DFT results

crystal & space group & case & theory & remark & result \\
\hline
BaMg2Bi2 & #164 & Li_Mg, defect formation energy minimized over growth conditions & r2SCAN+rVV10 with HSE06 band edges & - & formation energy (charge 0, Fermi level at VBM) 0.70 eV; formation energy (charge -1, Fermi level at VBM) 0.72 eV \\
Li3P7 & #19 & As_P, 4a site at x = 0.03, y = 0.93, z = 0.23, growth conditions giving the lowest defect formation energy & r2SCAN with HSE06 band edges & further charges may be stable & formation energy (charge +2, Fermi level at VBM) 0.29 eV; formation energy (charge 0, Fermi level at VBM) 0.08 eV; formation energy (charge -1, Fermi level at VBM) 2.40 eV; formation energy (charge -2, Fermi level at VBM) 4.55 eV \\
příbramite (CuSbSe2) & Pnma & Cu on Sb's site, in the growth that favours it most & r2SCAN+rVV10 with HSE06 band edges & further charges may be stable & formation energy (charge -1, Fermi level at VBM) 1.25 eV; formation energy (charge -2, Fermi level at VBM) 1.42 eV; formation energy (charge -4, Fermi level at VBM) 3.04 eV \\
cubic Mg3As2 & #206 & V_As, 8a site at x = 0, y = 0, z = 0, growth conditions giving the lowest defect formation energy & r2SCAN with HSE06 band edges & - & formation energy (charge +3, Fermi level at VBM) -0.61 eV; formation energy (charge +2, Fermi level at VBM) -0.23 eV; formation energy (charge +1, Fermi level at VBM) 0.33 eV; formation energy (charge 0, Fermi level at VBM) 2.21 eV; formation energy (charge -1, Fermi level at VBM) 4.36 eV \\
LaOS & #64 & N_O, defect formation energy minimized over growth conditions & r2SCAN with HSE06 band edges & further charges may be stable & formation energy (charge -1, Fermi level at VBM) 3.96 eV \\
TlCuThSe3 & Cmcm & Y on Th's site, in the growth that favours it most & r2SCAN+rVV10 with HSE06 band edges & - & formation energy (charge 0, Fermi level at VBM) 0.70 eV; formation energy (charge -1, Fermi level at VBM) 0.73 eV \\
Cd2GeSiP4 & #82 & Al_Ge, defect formation energy minimized over growth conditions & r2SCAN with HSE06 band edges & - & formation energy (charge +1, Fermi level at VBM) 1.11 eV; formation energy (charge 0, Fermi level at VBM) 1.03 eV; formation energy (charge -1, Fermi level at VBM) 1.06 eV \\
Ga3AlP4 & #215 & V_P, defect formation energy minimized over growth conditions & r2SCAN with HSE06 band edges & further charges may be stable & formation energy (charge +3, Fermi level at VBM) 1.42 eV; formation energy (charge +2, Fermi level at VBM) 1.68 eV; formation energy (charge +1, Fermi level at VBM) 1.89 eV; formation energy (charge 0, Fermi level at VBM) 3.10 eV; formation energy (charge -1, Fermi level at VBM) 4.37 eV; formation energy (charge -2, Fermi level at VBM) 6.43 eV \\
Ba2Sr3As4 & #14 & V_Ba, defect formation energy minimized over growth conditions & r2SCAN+rVV10 with HSE06 band edges & further charges may be stable & formation energy (charge -2, Fermi level at VBM) 2.95 eV \\
Ba2Ge & #62 & La_Ba, Wyckoff position 4c at (0.15, 0.25, 0.58), growth conditions giving the defect its lowest formation energy & r2SCAN with HSE06 band edges & further charges may be stable & formation energy (charge +1, Fermi level at VBM) -0.35 eV; formation energy (charge 0, Fermi level at VBM) -0.05 eV \\
spinel Y2MgS4 & #227 & Li_Mg, defect formation energy minimized over growth conditions & r2SCAN with HSE06 band edges & further charges may be stable & formation energy (charge +3, Fermi level at VBM) 0.49 eV; formation energy (charge +2, Fermi level at VBM) 1.19 eV; formation energy (charge +1, Fermi level at VBM) 1.81 eV; formation energy (charge -1, Fermi level at VBM) 1.75 eV \\
CuScSb2S5 & #36 & Co_Sc, defect formation energy minimized over growth conditions & r2SCAN+rVV10 with HSE06 band edges & - & formation energy (charge +1, Fermi level at VBM) 0.83 eV; formation energy (charge 0, Fermi level at VBM) 1.11 eV; formation energy (charge -1, Fermi level at VBM) 1.77 eV; formation energy (charge -2, Fermi level at VBM) 3.30 eV \\
Ba2Ti4O9F2 & #12 & Ho_Ba, defect formation energy minimized over growth conditions & r2SCAN with HSE06 band edges & further charges may be stable & formation energy (charge +1, Fermi level at VBM) -2.85 eV \\
CuInSeS & #9 & V_Se, defect formation energy minimized over growth conditions & r2SCAN with HSE06 band edges & - & formation energy (charge 0, Fermi level at VBM) 1.26 eV; formation energy (charge -1, Fermi level at VBM) 2.78 eV \\
CdGaAsS & #160 & H_i, defect formation energy minimized over growth conditions & r2SCAN with HSE06 band edges & - & formation energy (charge +1, Fermi level at VBM) 0.79 eV; formation energy (charge -1, Fermi level at VBM) 3.34 eV \\
Ta2O5 & #8 & F_O, 4b (0.43 0.27 0.38), allowed μi giving the lowest defect E_form & r2SCAN with HSE06 band edges & further charges may be stable & formation energy (charge +1, Fermi level at VBM) -1.90 eV \\